First-principles data

r²SCAN+rVV10 run on shorted metal-ferroelectric-metal structure of Pca2_1 ZrO₂(111) with Ru(0001) as top and bottom electrodes, 10 cation planes thick, hcp Ru strained to fit the film, abrupt single-domain model, polarization counted from cubic fluorite, planes counted from the interface that the polarization points away from (remark: not checked against measurements) finished: DOS(EF) of cation plane 7 = 1.5e-05 per eV per cation, DOS(EF) of cation plane 8 = 0.00031 per eV per cation, DOS(EF) of cation plane 9 = 0.0054 per eV per cation, DOS(EF) of cation plane 10 = 0.11 per eV per cation